Calculated properties

Within RPBE on rescaled rev-vdW-DF2 geometries, a single Pd dopant replacing a host atom 4.5 Å under the Ti(0001) surface (remark: the same calculation in rev-vdW-DF2 missed its lab check on pure metals; magnetic, but relaxed without spin) is found to have a substitution energy of Pd for Ti relative to bulk Pd and bulk Ti of -0.91 eV.
Si_Ru substitutional defect in amorphous Ru$_{50}$Ti$_{50}$ (average over sites) was studied in RPBE on r²SCAN geometries (remark: not checked against measurements; a learned potential made the glass), where its E$_{sub}$ with μ_Si and μ_Ru set to the bulk elements equals -0.95 eV.
Within BEEF-vdW on rescaled rev-vdW-DF2 geometries, substitutional Ni at the Mo site 1.2 Å below the Si-terminated (10$\bar{1}$1) surface of hexagonal MoSi$_{2}$ (remark: the same calculation in rev-vdW-DF2 missed its lab check on pure metals) is found to have an E$_{f}$(Ni_Mo) referenced to solid Mo and FM bulk Ni of 0.87 eV and an E$_{segr}$ from a like site at 4.6 Å depth to this site (negative if exothermic) of -0.80 eV.
H substituting for one N atom 2.4 Å below the N-terminated (10$\bar{1}$1) surface of TaN in the ε phase was studied in r²SCAN+rVV10 on rescaled rev-vdW-DF2 geometries (remark: the same calculation in rev-vdW-DF2 missed its lab check on pure metals; metastable, as the impurity lies lower away from the site), where its substitution energy (H taken from gaseous ½ H2, N returned to gaseous NH3 minus 3/2 H2) equals 2.59 eV and its E$_{segr}$ from a like site at 4.8 Å depth to this site (negative if exothermic) equals -0.51 eV.
Within PBEsol on r²SCAN geometries, Zr on W's site in amorphous W36Si14N50 (mean over sites) (remark: not checked against measurements; a learned potential made the glass) is found to have an E$_{sub}$ with μ_Zr and μ_W set to the bulk elements of -2.23 eV.
Pd in place of one W atom 4.4 Å below the W(110) surface was studied in RPBE on rescaled rev-vdW-DF2 geometries (remark: the same calculation in rev-vdW-DF2 missed its lab check on pure metals), where its substitution energy of Pd for W relative to bulk Pd and bulk W equals 1.25 eV.
a single Sc dopant replacing a host atom 1.8 Å under the Ir(100) surface was studied in BEEF-vdW on rescaled rev-vdW-DF2 geometries (remark: the same calculation in rev-vdW-DF2 missed its lab check on pure metals; the real surface reconstructs, unlike this one), where its substitution energy of Sc for Ir relative to bulk Sc and bulk Ir equals -2.27 eV and its E$_{segr}$ from a like site at 3.8 Å depth to this site (negative if exothermic) equals -0.35 eV.
Sb_Ni substitutional defect in amorphous Ni$_{50}$Ta$_{50}$ (average over sites) was studied in r²SCAN (remark: not checked against measurements; a learned potential made the glass; only 2 sites gave a value), where its E$_{sub}$ with μ_Sb and μ_Ni set to the bulk elements equals 0.98 eV.
the Si-terminated IrSi(011) surface with one Si atom at 4.5 Å depth replaced by Nb (b < a < c setting) was studied in rev-vdW-DF2 (remark: this method missed its lab check on pure metals; a whole plane shifted sideways, so it may depend on the slab's size), where its substitution energy of Nb for Si relative to bulk Nb and bulk Si equals 1.09 eV.
Within rev-vdW-DF2, substitutional Zr at a top-layer Si site of the Si-terminated tetragonal WSi$_{2}$(112) surface (remark: this method missed its lab check on pure metals) is found to have a substitution energy of Zr for Si relative to bulk Zr and bulk Si of -0.32 eV and an E$_{segr}$ from a like site at 4.4 Å depth to this site (negative if exothermic) of -1.63 eV.
substitutional Sc at the Mo site 1.5 Å below the Si-terminated Mo$_{3}$Si(110) surface was studied in BEEF-vdW on rescaled rev-vdW-DF2 geometries (remark: the same calculation in rev-vdW-DF2 missed its lab check on pure metals), where its substitution energy of Sc for Mo relative to bulk Sc and bulk Mo equals -0.04 eV and its E$_{segr}$ from a like site at 4.1 Å depth to this site (negative if exothermic) equals -0.02 eV.
Within rev-vdW-DF2, one rhodium atom incorporated on the silicon sublattice of NiSi at 5.0 Å below the Ni/Si-terminated (010) face (b < a < c setting) (remark: this method missed its lab check on pure metals) is found to have a substitution energy of Rh for Si relative to bulk Rh and bulk Si of 1.92 eV.